First-principles data

compound; case; functional; remark; overall reaction energy per atom removed [eV]
α-AlF3(01-12), five-coordinated site; reaction Al* + 3 F* + Al(CH3)3(g) → Al vacancy + AlF2(CH3)(g) + AlF(CH3)2(g) at a top Al atom (originally bonded to 5 F), 1.92 nm² slab cell; rev-vdW-DF2//r²SCAN+rVV10; r2SCAN+rVV10 missed its lab check on which materials etch; 4.32
fluorinated α-Al2O3(0001), with 15.3 F per nm²; reaction Al* + 3 F* + SiH4(g) → Al vacancy + AlHF2(g) + SiH3F(g) at a top Al atom (originally bonded to 3 O and 3 F), 1.37 nm² cell; rev-vdW-DF2//r²SCAN+rVV10; r2SCAN+rVV10 missed its lab check on which materials etch; 4.42